sillimanite (Al2SiO5) (#62), (1 0 0) slab, top layer 2 O, then AlSi, from the bulk band edges by HSE06 -> E_vac − E_CBM 3.00 eV